Simulation summary

gaseous CoCp(thf)⁺, quartet, cation of: (cyclopentadienyl)(tetrahydrofuran)cobalt by r²SCAN-D4//ωB97X-D3(BJ) (remark: the doublet is spin-contaminated, so the true gap may differ much) -> electronic energy of the doublet relative to the quartet 0.31 eV
gaseous Cr(CO)4(PH3)⁺, quartet, cation of: tetracarbonyl(phosphine)chromium by ωB97M-V//ωB97X-D3(BJ) (remark: a ground state's spin is unsure) -> electronic energy of the doublet relative to the quartet 0.16 eV
gaseous Cr(CO)4(CNMe)⁺, quartet, cation of: tetracarbonyl(methyl isocyanide)chromium by r²SCAN-D4//ωB97X-D3(BJ) (remark: a ground state's spin is unsure) -> electronic energy of the doublet relative to the quartet -0.15 eV